Computed values

crystal & symmetry & system & theory & remark & computed gap between filled and empty levels [eV] & net spin moment of the cell [μB] & largest spin moment on one atom [μB] \\
\hline
Cd$_{3}$Zn$_{2}$Se$_{4}$Te & Imm2 & neutral tellurium-on-cadmium antisite (Te$_\text{Cd}$) (next to 2 Se and 2 Te), supercell size: 30 atoms & HSE06 & doubtful: the moment doesn't fit the electron count, so bands are partly filled on this k-mesh & 0.000 & 1 & 0.316 \\